We ran HSE06 on r²SCAN geometries on a Ga atom (bonded to 4 O; 3.67 Å from the defect) at an O vacancy (charge 0; the missing O was bonded to 2 In and 1 Ga; nearest metals In at 1.5 Å, Ga at 1.9 Å, Zn at 3.0 Å, In at 3.1 Å and Ga at 3.4 Å) in amorphous InGaZnO4 of low density (4.75 g/cm³) (remark: such values missed their lab check; a learned potential made the glass; includes a lasting rearrangement of the glass) and found that its ⁷¹Ga NMR quadrupolar coupling parameter C_Q is -24.3 MHz.

When an interstitial Ni atom (Niᵢ) in polar orthorhombic hafnium oxide [Pca2₁, orthorhombic] (in the growth that favours it most, with chemical potentials relative to the elements of 0 eV for Ni) is calculated with r²SCAN with HSE06 band edges (remark: a lower state may be missing; not checked against measurements), the E_f(q = +3, E_F = E_VBM) is -3.52 eV, the E_f(q = +2, E_F = E_VBM) is -2.44 eV, the E_f(q = +1, E_F = E_VBM) is 0.17 eV, the E_f(q = 0, E_F = E_VBM) is 4.11 eV, the E_f(q = -1, E_F = E_VBM) is 9.29 eV and the E_f(q = -2, E_F = E_VBM) is 13.84 eV.